formula, system, functional, remark, result
"rupture of the Si–N linkage of Si(NH2)2(OH)-NH2, a molecular model of silicon nitride, by HF together with HCl in aqueous medium", "3 further explicit waters, etchant at 1 mol/L, its parts already together, associative path", ωB97M-V/SMD//B3LYP-D4, this method missed its lab check; the change with temperature is unreliable; ωB97M-V's Si-N barriers are far below those from measured etch rates, "free energy of activation ΔG_act (80 °C, max. rise from reactants or any prior minimum) 35.7 kJ mol⁻¹; base-10 logarithm of the per-bond Eyring rate in s⁻¹ at 80 °C and a pre-associated etchant concentration of 1 mol L⁻¹ 7.6"
"Si(110), with one F on each top Si atom", "etch step Br(g) → Br (on its neighbour Si), with the surface's Si-Si parted (the first reaction of Br• near the Si-Si chain bond of (*Si)(*SiF)2SiF), 1.25 nm² cell", r²SCAN+rVV10, not checked against measurements; without the halogen atom's spin-orbit coupling, E(product) − E(separated reactants) -1.30 eV
zinc blende GaP, "defect pair of H in an interstitial position and N incorporated on the P sublattice, charge 0, C3v symmetry, local vibrational mode: the highest of 4, mainly a stretch of N-H", DFT-r2SCAN, -, harmonic vibrational wavenumber 2841 cm^-1; vibrational wavenumber in the harmonic approximation using a cell with 64 sites and a single k point 2847 cm^-1; harmonic LVM frequency ω after D-for-H substitution at the defect 2076 cm^-1; harmonic LVM frequency (defect nitrogen as ¹⁵N instead of ¹⁴N) 2835 cm^-1
the aqueous equilibrium [Te(C3H2O4)(OH)5]⁻ ⇌ [TeO(C3H2O4)(OH)4]²⁻ + H⁺, "ligand, in any protonation state: malonate", ωB97M-V/SMD//B3LYP-D4 with 12 explicit outer waters, this method missed its lab check; the method's mean absolute error on like measurements is 1.6 log units, negative base-10 logarithm of the acid dissociation constant at 25 °C 6.1; standard reaction free energy ΔG° at 25 °C 35.0 kJ mol⁻¹